crystal  symmetry  case  functional  result
hexagonal SnNiCu  #189  with the lattice vectors of PdNiSn  r2SCAN  electronic density of states near the Fermi level (within about 0.2 eV) 0.536 states/eV per atom
tetragonal CSi7  #115  -  WC  electronic density of states near the Fermi level (within about 0.2 eV) 0.053 states/eV per atom
rhombohedral TiBiO3  #167  -  PBEsol  electronic density of states near the Fermi level (within about 0.2 eV) 0.429 states/eV per atom
rhombohedral Ti3HfC3Si  #160  -  r2SCAN  electronic density of states near the Fermi level (within about 0.2 eV) 0.270 states/eV per atom
cubic RhVTe  #216  -  PBEsol  electronic density of states near the Fermi level (within about 0.2 eV) 1.340 states/eV per atom; average v_F 1.704 10⁵ m/s; spin polarization ratio near the Fermi energy 99.97 %; G_H 25.23 GPa; isotropic Young's modulus in the Voigt–Reuss–Hill (VRH) scheme 71.26 GPa; elastic stiffness constant C11 161.3 GPa
rhombohedral Cu3Au2  #166  -  SOGGA11  electronic density of states near the Fermi level (within about 0.2 eV) 0.307 states/eV per atom
orthorhombic Cu2Co5Ru  #71  -  OFR2  electronic density of states near the Fermi level (within about 0.2 eV) 1.074 states/eV per atom; spin polarization ratio near the Fermi energy -43.43 %; largest local spin magnetic moment μ_spin 1.731 μB
Fe5Co3NiPd  Cm  -  PBEsol  electronic density of states near the Fermi level (within about 0.2 eV) 0.819 states/eV per atom; spin polarization ratio near the Fermi energy -62.36 %; largest local spin magnetic moment μ_spin 2.766 μB